{"formula": "CO adsorbed on α-cristobalite SiO2(101) with 4.9 Si-CH3 per nm²", "case": "coverage 0.61 per nm², reacted: C2H3O (with CH3 from the surface, on Si)", "xc": "RPBE-D3//r²SCAN+rVV10", "remark": "not checked against measurements; other products may be lower", "reactive adsorption energy from the gas (negative if exothermic) [eV]": -0.03}
{"formula": "SiH3(NiPr2) adsorbate on a bare m-HfO2(-111) slab", "case": "coverage 0.76 per nm², reacted: split into SiC6H16N (on O) and H (on Hf), 1 Si-H bond opened", "xc": "RPBE-D3//r²SCAN+rVV10", "remark": "not checked against measurements; other products may be lower", "reactive adsorption energy from the gas (negative if exothermic) [eV]": -1.46}
{"formula": "hexafluorobutadiene adsorbed on bare CoSi2(111), ending in a Si-Co-Si trilayer", "case": "coverage 0.91 per nm², reacted: split into C4F5 (on Co and Si) and F (on Si), 1 C-F bond opened", "xc": "r²SCAN+rVV10", "remark": "not checked against measurements; other products may be lower", "reactive adsorption energy from the gas (negative if exothermic) [eV]": -3.55}
{"formula": "XeF2 adsorbed on Si(111), with one H on each top Si atom", "case": "coverage 0.87 per nm², reacted: split into Xe (unbound), F (on Si) and HF (with H from the surface, unbound), 2 Xe-F bonds opened", "xc": "RPBE-D3//r²SCAN+rVV10", "remark": "not checked against measurements; other products may be lower", "reactive adsorption energy from the gas (negative if exothermic) [eV]": -5.28}